Computed values

| Compound | Symmetry | Theory | Long-wavelength index of refraction | High-frequency relative permittivity | Refractive index at 589 nm | Zero-frequency electronic birefringence Δn(0) | 589 nm birefringence | Direct absorption onset at α = 1 μm⁻¹ [eV] |
|---|---|---|---|---|---|---|---|---|
| rubidium lead titanium chloride RbPbTiCl$_{6}$ | P1 | r2SCAN+U+rVV10 shifted to the HSE06 gap | 1.91 | 3.66 | 1.97 | 0.080 | 0.095 | 2.87 |